HSE06 ΔSCF on r2SCAN+rVV10 geometries gives a Cl atom (in CH3Cl3Mo; bonded to Mo; one of 3 alike) of the adsorbed product of the step O-MoCl4* + AlMe3 → O-MoMeCl3* + AlMe2Cl (earlier: MoCl5 binds at O-H and loses Cl as HCl) on silanol-terminated SiO₂ (α-cristobalite, (101) face) with 4.9 single ≡Si–OH sites per nm² (adsorbed at an areal density of 0.61/nm²) (remark: its lab check passed, but had no case like this; the product may have lower forms) a Cl 2p3/2 core-level binding energy (CLBE, from the surface's pre-adsorption vacuum level, aligned to one measured peak) of 204.81 eV.
rev-vdW-DF2//r2SCAN+rVV10 predicts that H2O adsorbed on hydroxylated monoclinic ZrO2(001), with 7.5 bridging OH per nm² (coverage 0.93 per nm², intact) (remark: not checked against measurements) has a ΔE_ads (negative means binding) of -0.80 eV.
HISS gives an O vacancy in amorphous In-Ga-Zn oxide (In:Ga:Zn = 2:3:1) (174-atom sample no. 7) (remark: a learned potential made the glass; not checked against measurements) an E_CBM − ε(+2/0), each charge state in its own ground-state site of -0.01 eV.
TASK on r2SCAN+rVV10 geometries predicts that 2H-MoSe₂ (P63/mmc) substitutionally doped with tantalum to 6.7×10²⁰ cm⁻³ (4.17% of the molybdenum sites) (periodically doped bulk layered solid, neutral dopants, cell held at the pristine r2SCAN+rVV10 size and shape, no spin-orbit interaction) (remark: the same calculation in HSE06 missed its lab check) has a calculated shift in band-gap energy when the undoped host is given as many holes, balanced by a uniform negative background charge of 0.006 eV.
LDA predicts that perovskite SrTiO3 with 3 Y for Sr and 3 Al for Ti in 8 formula units (one quasi-random cell, stress-free, space group P1, pseudocubic axes a ≤ b ≤ c) (remark: not checked against measurements) has an a-axis length of 3.772 angstrom, a cell length b of 3.775 angstrom, a unit cell parameter c of 3.793 angstrom, a volume per f.u. of 54.01 Å³, an average inter-octahedral bond angle at the shared anions of 160.5 degrees and a largest deviation of α, β or γ from 90° of 0.1 degrees.
B3LYP-D4/C-PCM predicts that the aqueous cleavage of the Si-N bond of Si(OSiH3)3-NHSiH3 (a cluster model of silicon oxynitride) by F⁻ (3 further explicit waters, etchant at 1 mol/L, associative path) (remark: this method missed its lab check; ωB97M-V's Si-N barriers are far below those from measured etch rates) has a free energy rise between the two structures that determine the ωB97M-V barrier (25 °C) of 91.1 kJ mol⁻¹.
r2SCAN on HSE06 geometries gives F replacing O (F_O) in monoclinic hafnium(IV) oxide (charge 0, spin 1/2, on the O site with 3 Hf at a mean 2.08 Å, about C1 symmetry, nucleus: Hf with 7 O at 2.04 to 2.26 Å, 5.66 Å from the atom with the most spin) a net unpaired spin inside the atomic Voronoi polyhedron of 0.012 electrons.
LAK on r2SCAN geometries gives an In atom (bonded to 6 O; 3.89 Å from the defect) at an O vacancy (charge 0; the missing O was bonded to 2 In and 2 Zn; nearest metals Zn at 1.6 Å, In at 2.0 Å, Zn at 2.2 Å, In at 2.6 Å and Zn at 2.7 Å) in amorphous In-Zn oxide (In:Zn = 1:3) (remark: such values missed their lab check, which had only other elements; a learned potential made the glass; it may ionize in a larger cell) a ¹¹⁵In NQCC (C_Q) of 101 MHz.
CCSD(T)//ωB97X-D3(BJ) gives electron-impact ion-pair formation from gas-phase TiOI giving TiO⁺ and I⁻ (remark: not checked against measurements; some of this molecule's thresholds have a large triples correction) a 0 K thermochemical limit for the reaction of 7.18 eV.
harmonic transition-state theory on RPBE//rev-vdW-DF2 predicts that the reaction Sc(MeCp)2* → Sc(cyclo[C(CH2)CHCHCHCH])(MeCp)* + H* on Sc/Si-terminated ScSi(010) (axes c < a < b) (remark: the barrier may be too low, as DFT didn't follow the whole path) has a log₁₀ of the forward rate constant k_f (s⁻¹) at 200 °C of 0.8, a log₁₀ of the forward rate constant k_f (s⁻¹) at 300 °C of 2.9, a log₁₀ of the forward rate constant k_f (s⁻¹) at 400 °C of 4.4 and a log10 of the reverse reaction rate per site in s⁻¹ at unit coverages and 300 °C of 3.9.
ωB97M-V/SMD//B3LYP-D4 with 12 explicit outer waters gives [MnF₅(H₂O)]²⁻(aq) (octahedral coordination, spin multiplicity 5) a summed IAO partial charge of the outer waters of -0.41 e.
HSE06 predicts that Ge replacing S (Ge_S) in 1T-hafnium(IV) sulfide (remark: a further charge may be stable) has a most positive thermodynamically stable charge state of 4 e.